- RhCl(PF₃)₂* + Si* → Rh(PF₃)₂* + SiCl* on Rh(211) (4.5 Si/nm² precoverage), lateral cell area: 1.78 nm²: rev-vdW-DF2 length of the breaking Rh-Cl bond in the transition state 3.61 Å, length of the forming Cl-Si bond in the transition state 2.93 Å, magnitude of the imaginary frequency at the transition state in the rigid-slab approximation 14 cm-1, net Bader charge of the adsorbate at the transition state -0.01 e, ZPVE correction to the forward barrier height -0.02 eV
- the reaction RhCl(CO)2* → Rh(CO)2* + Cl* on Si-terminated MnP-type RhSi(011) (axes b < a < c) precovered with 7.6 I per nm², 1.58 nm² cell: rev-vdW-DF2 (remark: the saddle is mainly another motion than the bond's breaking) length of the breaking Rh-Cl bond in the transition state 2.58 Å, magnitude of the imaginary frequency at the transition state in the rigid-slab approximation 31 cm-1, net Bader charge of the adsorbate at the transition state -0.43 e, ZPVE correction to the forward barrier height -0.01 eV